crystal  space group  system  functional  remark  E_surf [J/m2]  experimental value
CdHgSTe  R3m  (11-20) surface, 4.4 Å film  PBEsol  -  0.2  -
(010)-oriented TiHfN surface  Pmn2₁  thickness t = 10.4 Å  PBE  -  2.7  -
(110)-oriented CaSrTe₂ surface  P4/mmm  thickness t = 12.9 Å  LDA  doubtful: it includes the strain energy of another functional's geometry  0.4  -
(0001)-oriented alpha-Ti surface  -  thickness t = 4.6 Å  PBEsol  -  2.0  Ti (P63/mmc): mean surface energy 1.7 J/m²